First-principles data

wurtzite ZnS in No. 186, +1.2% shear, axes [11-20] and [1-100] / PBE / energy relative to the unstrained cell 0.264 meV/atom / shear stress 0.383 GPa
WMoO6 in Pc, +2.4% shear strain between [001] and [010] / r2SCAN / energy relative to the unstrained cell 0.878 meV/atom / shear stress 0.857 GPa
Ba2LaSbO6 in No. 148, (0001) biaxial strain, ε = -1% / LDA / energy relative to the unstrained cell 2.278 meV/atom / mean in-plane stress, positive in tension -2.170 GPa
Mn2NiGaN in No. 123, +5.4% shear, axes [001] and [100] / SevenNet-l3i5 (machine-learned potential) / energy relative to the unstrained cell 3.408 meV/atom / shear stress 1.872 GPa
In4O4SeS in No. 187, (0001) biaxial strain, ε = +0.5% / LDA / energy relative to the unstrained cell 0.412 meV/atom / mean in-plane stress, positive in tension 1.042 GPa
ordered Ge0.5Si0.5O2 in No. 82, (001) biaxial strain, ε = +1.5% / rigid-ion Morse (force field) (remark: doubtful) / energy relative to the unstrained cell 2.779 meV/atom / mean in-plane stress, positive in tension 1.552 GPa
ordered CoSi0.25Ge0.75 in No. 146, ε_biax = +3% in the (0001) plane, all other strains zero / PET-OMat-S (machine-learned potential) / energy relative to the unstrained cell 23.41 meV/atom / mean in-plane stress, positive in tension 9.534 GPa
Li8GeO6 in No. 185, under uniaxial strain of -1% in the [1-100] direction / PET-OMat-S (machine-learned potential) / energy relative to the unstrained cell 0.361 meV/atom / uniaxial stress, positive in tension -1.224 GPa
HfWO4 in No. 4, under uniaxial strain of +1.2% in the [100] direction / PET-OMAD-S (machine-learned potential) / energy relative to the unstrained cell 0.894 meV/atom / uniaxial stress, positive in tension 2.312 GPa
ordered Ba0.5Sr0.5TiO3 in No. 99, ε_biax = +3% in the (001) plane, all other strains zero / CHGNet 0.3.0 (machine-learned potential) / energy relative to the unstrained cell 24.64 meV/atom / mean in-plane stress, positive in tension 9.489 GPa
CoAl7 in Pmmm, +1.5% biaxial strain in the (001) plane, other dimensions held / SevenNet-l3i5 (machine-learned potential) (remark: doubtful: it relaxed to a cell whose proportions differ from the given one's by over 8%) / energy relative to the unstrained cell 4.859 meV/atom / mean in-plane stress, positive in tension 3.293 GPa
KLaSn2O6 in No. 123, (001) biaxial strain, ε = +0.8% / MACE-MPA-0 (machine-learned potential) / energy relative to the unstrained cell 1.533 meV/atom / mean in-plane stress, positive in tension 2.193 GPa